SrCuZn$_{2}$Al (Imm2, #44)
functional: DFT (r2SCAN)
elastic constant (C11): 100 GPa
elastic constant (C12): 24.8 GPa
elastic constant (C13): 56.4 GPa
elastic constant (C22): 109 GPa
elastic constant (C23): 49.8 GPa
elastic constant (C33): 87.2 GPa